Computed values

Formula  Space group  Theory  Remark  Formation energy [eV/atom]
orthorhombic Ge4Hf3  Cmcm  PBEsol  -  -0.58
rhombohedral N2SrZr  R-3m  SevenNet-0 (machine-learned potential)  -  -1.33
SnPtS4  I41md  HSE06  doubtful: it includes the strain energy of another functional's geometry  -0.12
monoclinic Ba2F8Ge  C2/m  r2SCAN  -  -3.55
W5Ni4  I4/mmm  PBEsol  -  0.11
cubic Cu3O12Si4Sr  Im-3  vdW-DF2  -  -2.06
tetragonal C2Si2Y3  I4/mmm  PBEsol  -  -0.54
monoclinic CHfMgNb  P2/m  PBEsol  -  -0.40
Fe5Ge3  I4/mcm  r2SCAN  -  0.06
tetragonal AlPd8  I4/mmm  BLYP  doubtful: it includes the strain energy of another functional's geometry  -0.23
Zr3S4SeTe  P3m1  r2SCAN+D3(BJ)  -  -1.67
trigonal Sb2TeY3  P-3m1  AM05  doubtful: it includes the strain energy of another functional's geometry  -1.27
BaCa3O4  Cmmm  r2SCAN  -  -3.03
monoclinic GeO8Si2Zr  Cm  rSCAN  doubtful: it includes the strain energy of another functional's geometry  -2.64
Al3S4  Fd-3m  r2SCAN+D4  -  -1.13
cubic Ba2FeH6  Fm-3m  PET-OMat-S (machine-learned potential)  -  -0.47